| compound | space group | theory | formation energy per atom [eV/atom] | experiment |
|---|---|---|---|---|
| C₁₇H₁₁Cl₃N₂O₃ | P1̄ | r2SCAN+rVV10 | -0.2 | - |
| Ni₃P | Pnma | r2SCAN | -0.4 | Ni3P (I-4): formation enthalpy = -50.2 kcal/mol (298 K) |
| Hf₂TaMn₃ | P6₃/mmc | r2SCAN | -0.1 | - |
| LaSc | P4/mmm | r2SCAN | 0.1 | - |
| C12H15NO2 | P21 | r2SCAN+rVV10 | -0.2 | - |
| C₁₈H₄₂B₂₀ | P1̄ | r2SCAN+rVV10 | -0.1 | - |
| SrCaAg | Cmcm | r2SCAN | -0.1 | - |
| C₁₀H₁₈O₆Zn | P2₁/c | r2SCAN+rVV10 | -0.5 | - |
| ZrSiAs₂ | Pm | r2SCAN | -0.7 | - |
| Li₈BaAg₄ | I4/mmm | r2SCAN | -0.1 | - |
| Mg₈Mn₃O₁₁ | R3̄m | r2SCAN+U | -2.7 | - |
| PdAgAu | C2/m | r2SCAN | -0.1 | - |
| ScTiRh4Al2 | P4/mmm | r2SCAN | -1.1 | - |
| EuNiPH | P4/nmm | r2SCAN | -0.9 | - |
| Ta2Te3 | P21/m | r2SCAN+rVV10 | -0.4 | - |
| TaMn2Pd9 | P4/mmm | r2SCAN | -0.4 | - |
| Ca₂Cu₇Ga | P4̄m2 | r2SCAN | -0.1 | - |
| RbNa₄I₅ | C2/m | r2SCAN+rVV10 | -1.5 | - |
| MgTa₂Ni₉ | P4/mmm | r2SCAN | -0.3 | - |
| TlAg₂CrCl₈ | P2/m | r2SCAN+U+rVV10 | -0.9 | - |
| TlCu₂MnTe₄ | I4̄2m | r2SCAN+rVV10 | -0.2 | - |
| TlLa₅Te₄ | I4/m | r2SCAN+rVV10 | -1.6 | - |
| MnRh₃Ir₁₂ | P4/mmm | r2SCAN | -0.1 | - |
| LaPd₄Ga₆ | P6̄m2 | r2SCAN | -0.7 | - |